AuCu5Sn4 [P1], neutral H interstitial, 30-atom cell, from the pure elements
functional: hybrid DFT (HSE06)
remark: doubtful: it includes the strain energy of another functional's geometry
formation enthalpy: 0.69 eV

cubic HfPdZn2 [F-43m], neutral zinc-site vacancy (next to 4 Pd and 4 Zn), 32-atom cell, from the pure elements
functional: DFT (r2SCAN)
formation enthalpy: 2.24 eV

tetragonal VAu3 [I4/mmm], neutral vanadium-site vacancy, 32-atom cell, Au-rich
functional: DFT (r2SCAN)
formation enthalpy: 0.51 eV

tetragonal Ba4PBiO [I4mm], neutral phosphorus-site vacancy, 35-atom cell, from the pure elements
functional: MACE-MPA-0 (machine-learned potential)
formation enthalpy: 2.77 eV

Na2Nb2Se3S [P3m1], neutral Se vacancy (site 3 of 3), 32-atom cell, from the pure elements
functional: MACE-MPA-0 (machine-learned potential)
formation enthalpy: 3.46 eV

trigonal Ba2Sr7 [P-3m1], neutral barium interstitial, 36-atom cell, Ba-rich
functional: DFT (r2SCAN)
formation enthalpy: 1.31 eV

rhombohedral LaYSeS [R3m], neutral selenium-site vacancy, 28-atom cell, from the pure elements
functional: PET-OMat-S (machine-learned potential)
formation enthalpy: 4.17 eV

orthorhombic Y4CoGa3 [Pmm2], neutral cobalt on the gallium site (site 2 of 3), 32-atom cell, from the pure elements
functional: DFT (LDA)
remark: doubtful: it includes the strain energy of another functional's geometry
formation enthalpy: 1.64 eV